According to r²SCAN, Sr3Au2Ge4 (space group C2/m) has a mean Bader basin volume (Sr) of 19.8 Å³, a mean Bader basin volume (Au) of 30.7 Å³ and a mean Bader basin volume (Ge) of 26.9 Å³.
At the r2SCAN+rVV10 level, RbP (space group Pnma) shows a mean Bader basin volume (Rb) of 28.6 Å³ and a mean Bader basin volume (P) of 30.8 Å³.
At the r2SCAN+rVV10 level, ordered In0.5Al0.5F3 (space group C2/m) shows a mean Bader basin volume (In) of 11.3 Å³, a mean Bader basin volume (Al) of 3.0 Å³ and a mean Bader basin volume (F) of 13.4 Å³.
At the r²SCAN level, Na4Au2BiP (space group Amm2) shows a mean Bader basin volume (Na) of 10.5 Å³, a mean Bader basin volume (Au) of 32.8 Å³, a mean Bader basin volume (Bi) of 49.2 Å³ and a mean Bader basin volume (P) of 36.4 Å³.
According to r²SCAN, RhSi (space group P21/c) has a mean Bader basin volume (Rh) of 16.1 Å³ and a mean Bader basin volume (Si) of 10.3 Å³.
According to r2SCAN+rVV10, C10H16CoN2O4S4 (space group P21/c) has a mean Bader basin volume (N) of 9.4 Å³, a mean Bader basin volume (H) of 5.9 Å³, a mean Bader basin volume (Co) of 9.6 Å³, a mean Bader basin volume (C) of 10.0 Å³, a mean Bader basin volume (O) of 13.4 Å³ and a mean Bader basin volume (S) of 26.6 Å³.
At the r2SCAN+U level, LiPbUCl6 (space group P-31c) shows a mean Bader basin volume (Li) of 3.8 Å³, a mean Bader basin volume (Pb) of 24.8 Å³, a mean Bader basin volume (U) of 21.8 Å³ and a mean Bader basin volume (Cl) of 33.7 Å³.
According to r²SCAN, YIrAsO (space group P4/nmm) has a mean Bader basin volume (Y) of 13.4 Å³, a mean Bader basin volume (Ir) of 19.7 Å³, a mean Bader basin volume (As) of 19.3 Å³ and a mean Bader basin volume (O) of 12.9 Å³.
At the r²SCAN level, SrAcGa3 (space group Cmcm) shows a mean Bader basin volume (Sr) of 23.1 Å³, a mean Bader basin volume (Ac) of 28.2 Å³ and a mean Bader basin volume (Ga) of 29.7 Å³.
According to r²SCAN, FeSi-type ZrSb has a mean Bader basin volume (Zr) of 16.8 Å³ and a mean Bader basin volume (Sb) of 28.9 Å³.
According to r²SCAN, Ni2AgGa2 (space group P4/mbm) has a mean Bader basin volume (Ni) of 12.4 Å³, a mean Bader basin volume (Ag) of 16.3 Å³ and a mean Bader basin volume (Ga) of 12.6 Å³.
According to r2SCAN+rVV10, PdRhSe4 (space group P2/m) has a mean Bader basin volume (Pd) of 15.8 Å³, a mean Bader basin volume (Rh) of 15.3 Å³ and a mean Bader basin volume (Se) of 21.7 Å³.
At the r²SCAN level, VFe4Ge (space group C2/m) shows a mean Bader basin volume (V) of 10.2 Å³, a mean Bader basin volume (Fe) of 12.0 Å³ and a mean Bader basin volume (Ge) of 15.2 Å³.
According to r²SCAN, CaNb4O6 (space group P4/mmm) has a mean Bader basin volume (Ca) of 13.6 Å³, a mean Bader basin volume (Nb) of 12.3 Å³ and a mean Bader basin volume (O) of 12.7 Å³.
At the r2SCAN+U level, Ti4O3F9 (space group C2) shows a mean Bader basin volume (Ti) of 7.1 Å³, a mean Bader basin volume (O) of 16.3 Å³ and a mean Bader basin volume (F) of 14.8 Å³.
At the r2SCAN+U level, HgFeF6 (space group P-1) shows a mean Bader basin volume (Hg) of 18.8 Å³, a mean Bader basin volume (Fe) of 6.4 Å³ and a mean Bader basin volume (F) of 14.5 Å³.
According to r²SCAN, AmCmV2O8 (space group I-4m2) has a mean Bader basin volume (Am) of 16.8 Å³, a mean Bader basin volume (Cm) of 16.4 Å³, a mean Bader basin volume (V) of 7.5 Å³ and a mean Bader basin volume (O) of 15.4 Å³.
According to r²SCAN, Ra4LuIr3O12 (space group R-3m) has a mean Bader basin volume (Ra) of 25.3 Å³, a mean Bader basin volume (Lu) of 11.4 Å³, a mean Bader basin volume (Ir) of 11.5 Å³ and a mean Bader basin volume (O) of 12.7 Å³.
According to r2SCAN+rVV10, Y3In3HfSe8 (space group R-3m) has a mean Bader basin volume (Y) of 15.1 Å³, a mean Bader basin volume (In) of 28.8 Å³, a mean Bader basin volume (Hf) of 13.6 Å³ and a mean Bader basin volume (Se) of 34.7 Å³.
According to r2SCAN+rVV10, (CNS3Br)(AsF6) (space group P-1) has a mean Bader basin volume (C) of 7.6 Å³, a mean Bader basin volume (As) of 5.0 Å³, a mean Bader basin volume (N) of 16.0 Å³, a mean Bader basin volume (S) of 21.4 Å³, a mean Bader basin volume (Br) of 31.4 Å³ and a mean Bader basin volume (F) of 14.9 Å³.
At the r²SCAN level, HoFe2Si2 (space group I4/mmm) shows a mean Bader basin volume (Ho) of 15.2 Å³, a mean Bader basin volume (Fe) of 13.2 Å³ and a mean Bader basin volume (Si) of 17.7 Å³.
According to r²SCAN, MgGa3Al (space group Cmce) has a mean Bader basin volume (Mg) of 6.7 Å³, a mean Bader basin volume (Ga) of 23.0 Å³ and a mean Bader basin volume (Al) of 15.7 Å³.
At the r²SCAN level, CaAlF5 (space group P21/c) shows a mean Bader basin volume (Ca) of 11.6 Å³, a mean Bader basin volume (Al) of 3.0 Å³ and a mean Bader basin volume (F) of 15.1 Å³.
At the r²SCAN level, ordered ZrCuSiAs0.5P0.5 (space group P4mm) shows a mean Bader basin volume (Zr) of 13.6 Å³, a mean Bader basin volume (Cu) of 11.7 Å³, a mean Bader basin volume (Si) of 18.1 Å³, a mean Bader basin volume (As) of 20.3 Å³ and a mean Bader basin volume (P) of 18.6 Å³.